First-principles data

Hf4In (Immm); PET-OMAD-S (machine-learned potential); highest zone-centre vibration of the computed cell: 153.9 cm⁻¹
MgIn5O8 (F-43m); PBEsol; highest zone-centre vibration of the computed cell: 518.4 cm⁻¹; Poisson's ratio (Hill average): 0.344; longitudinal speed of sound in a polycrystal: 5.667 km/s; transverse speed of sound in a polycrystal: 2.766 km/s; elastic Debye temperature: 388.3 K
MoRh2Si (P4/mmm); PET-OMat-S (machine-learned potential); highest zone-centre vibration of the computed cell: 365.6 cm⁻¹
SrBiAsO6 (P312); PBEsol; highest zone-centre vibration of the computed cell: 638.6 cm⁻¹; energy of mixing from SrBi2O6 and SrAs2O6 in the P-31m structure: 24.85 meV/atom